First-principles data

| formula | symmetry | method | calculated VBM–CBM gap [eV] |
|---|---|---|---|
| HfPbBi | No. 70 | r2SCAN meta-GGA | 0.00 |
| PtSi15O32 | C2 | r2SCAN0 | 6.32 |
| TlScO$_{3}$ | No. 161 | HSE06 hybrid DFT | 2.51 |
| BaSrAlNbO$_{6}$ | No. 216 | r2SCAN meta-GGA | 3.48 |
| BaSr$_{3}$N$_{2}$Br$_{2}$ | No. 166 | DD-r2SCANH with spin-orbit coupling | 3.06 |
| Ac$_{6}$Sb$_{5}$F$_{3}$ | No. 13 | G0W0 with spin-orbit coupling | 0.17 |
| Ba8Ta14WTcO48 | P312 | HSE06 hybrid DFT | 3.29 |
| Ba$_{5}$(BO$_{3}$)$_{3}$Br | No. 173 | HSE06 hybrid DFT | 4.66 |